Calculated properties

* gas-phase reaction SnEtCl3 → SnCl3 + Et: ωB97M(2)//PBE0-D3(BJ) bond dissociation enthalpy at 298 K 280.7 kJ/mol
* bare W(110), reaction Hf(NEtMe)4 → Hf(NEtMe)3* + NEtMe* (Hf(NEtMe)4 = tetrakis(ethylmethylamido)hafnium) at a full inhibitor layer of trimethoxy(propyl)silane (bound by Si(nPr)(OMe)3 → SiC5H13O2* + CH2O* + ½ H2; 2.0 per nm²), 1.48 nm² cell, gas at 10 Pa: transition-state theory on optB88-vdW//r2SCAN+rVV10 (remark: not checked against measurements; from a constrained structure, not a true saddle; the final products' energy is unknown; the inhibitors move aside, over an unknown barrier; with estimated vibrations) log10 of the net rate per site in s⁻¹, ignoring competing reactions (150 °C) -42.1, log10 of the net rate per site in s⁻¹, ignoring competing reactions (250 °C) -35.4, log10 of the net rate per site in s⁻¹, ignoring competing reactions (350 °C) -30.8
* amorphous In-Ga-Zn-O (In:Ga:Zn = 3:1:1), In atom (neighbours O at 2.09, 2.16, 2.19 and 2.32 Å; nearest metal Zn at 3.16 Å; 2.14 Å from the defect) with the most spin in its sphere at an O vacancy (charge +1; the missing O was bonded to 1 In and 3 Zn; nearest metals In at 2.1 Å, Zn at 2.2 Å, Zn at 2.5 Å, Zn at 2.7 Å and Zn at 3.3 Å): HSE06 on r2SCAN geometries (remark: not checked against measurements; a learned potential made the glass; it may ionize in a larger cell; this method's Ga and In couplings were 30 to 70% too small in two measured radicals; the isotropic part lacks core polarization; this form is never the stable one in HSE06) isotropic ¹¹⁵In hyperfine coupling 4310 MHz, principal ¹¹⁵In hyperfine value (smallest in size) 4255 MHz, principal ¹¹⁵In hyperfine value (middle in size) 4261 MHz, principal ¹¹⁵In hyperfine value (largest in size) 4414 MHz
* reaction MoH2Cp2(g) + 2 SiCl4(g) + 4 H2(g) → MoSi2(s) + 2 CpH(g) + 8 HCl(g): RPBE//rev-vdW-DF2 (remark: this method missed its lab check, putting depositions too far uphill) electronic reaction energy 3.98 eV, reaction free energy with each gas at 1 bar (200 °C) 1.65 eV, reaction free energy with each gas at 1 bar (300 °C) 1.14 eV, reaction free energy with each gas at 1 bar (400 °C) 0.65 eV